BiCr2TaO8 (space group No. 65); r2SCAN+U; maximum sphere-projected spin moment: 2.40 μB